Calculations on Fe3B in I-42m, #121 (under biaxial strain of -3.6% in the (100) plane, other dimensions fixed) with PBEsol+DMFT yield a long-time d-shell moment in the paramagnet (maximum over sites) of 0.762 Bohr magnetons, a largest instantaneous d-electron local moment of 1.893 Bohr magnetons and a m*/m_band of 1.866.
Calculations on HgCoC4N4Se4 in I-4, #82 (biaxially strained by -1.6% in the (001) plane) with PBEsol+DMFT yield a long-time d-shell moment in the paramagnet (maximum over sites) of 2.782 Bohr magnetons and a largest instantaneous d-electron local moment of 2.835 Bohr magnetons.
With PBEsol+DMFT, we obtain for Co4NiCu in P-6, #174 a long-time d-shell moment in the paramagnet (maximum over sites) of 0.998 Bohr magnetons, a largest instantaneous d-electron local moment of 1.653 Bohr magnetons and a m*/m_band of 2.485.
With PBEsol+DMFT, we obtain for PdO2F5 in P1, #1 (+2.4% [001] uniaxial strain, lateral dimensions fixed) a long-time d-shell moment in the paramagnet (maximum over sites) of 0.030 Bohr magnetons, a largest instantaneous d-electron local moment of 1.021 Bohr magnetons and a m*/m_band of 1.003.
With PBEsol+DMFT, we obtain for Ti2TaV3C4 in P-3m1, #164 (8 GPa) a long-time d-shell moment in the paramagnet (maximum over sites) of 0.510 Bohr magnetons, a largest instantaneous d-electron local moment of 1.840 Bohr magnetons and a m*/m_band of 1.455.
With PBEsol+DMFT, we obtain for LaCoNb2O7Br in P4/mmm, #123 (biaxially strained by -0.75% in the (001) plane) a long-time d-shell moment in the paramagnet (maximum over sites) of 2.835 Bohr magnetons and a largest instantaneous d-electron local moment of 2.871 Bohr magnetons.
With PBEsol+DMFT, we obtain for Sc6TiV3Ag2 in I4mm, #107 (remark: not the ground state) a long-time d-shell moment in the paramagnet (maximum over sites) of 3.079 Bohr magnetons and a largest instantaneous d-electron local moment of 3.320 Bohr magnetons.
With PBEsol+DMFT, we obtain for Co6BSnPb in P42/mmc a long-time d-shell moment in the paramagnet (maximum over sites) of 0.368 Bohr magnetons, a largest instantaneous d-electron local moment of 1.448 Bohr magnetons and a m*/m_band of 1.717.
With PBEsol+DMFT, we obtain for Cr2TaWN4 in P3, #143 a long-time d-shell moment in the paramagnet (maximum over sites) of 0.932 Bohr magnetons, a largest instantaneous d-electron local moment of 2.106 Bohr magnetons and a m*/m_band of 1.851.
Calculations on MnNi3Co in I4mm, #107 with PBEsol+DMFT yield a long-time d-shell moment in the paramagnet (maximum over sites) of 3.429 Bohr magnetons and a largest instantaneous d-electron local moment of 3.610 Bohr magnetons.
With PBEsol+DMFT, we obtain for MAX-phase Ti2GaN ([0001] axis strained uniaxially by +0.75%) a long-time d-shell moment in the paramagnet (maximum over sites) of 0.070 Bohr magnetons, a largest instantaneous d-electron local moment of 1.549 Bohr magnetons and a m*/m_band of 1.176.
With PBEsol+DMFT, we obtain for CrVNbN3 in I4mm, #107 a long-time d-shell moment in the paramagnet (maximum over sites) of 2.223 Bohr magnetons and a largest instantaneous d-electron local moment of 2.651 Bohr magnetons.
With PBEsol+DMFT, we obtain for CrCu5 in Cmmm, #65 (at the lattice parameters of CrPt5) a long-time d-shell moment in the paramagnet (maximum over sites) of 4.433 Bohr magnetons and a largest instantaneous d-electron local moment of 4.502 Bohr magnetons.
With PBEsol+DMFT, we obtain for TiFe4Zn in F-43m, #216 (biaxially strained by +0.8% in the (110) plane) a long-time d-shell moment in the paramagnet (maximum over sites) of 0.958 Bohr magnetons, a largest instantaneous d-electron local moment of 1.974 Bohr magnetons and a m*/m_band of 2.354.
Calculations on ScPdAs2 in P4/nmm, #129 with PBEsol+DMFT yield a long-time d-shell moment in the paramagnet (maximum over sites) of 0.046 Bohr magnetons, a largest instantaneous d-electron local moment of 0.751 Bohr magnetons and a m*/m_band of 1.023.
With PBEsol+DMFT, we obtain for MoCo3 in R-3m, #166 (at the lattice parameters of TaCo3) a long-time d-shell moment in the paramagnet (maximum over sites) of 0.307 Bohr magnetons, a largest instantaneous d-electron local moment of 1.783 Bohr magnetons and a m*/m_band of 1.585.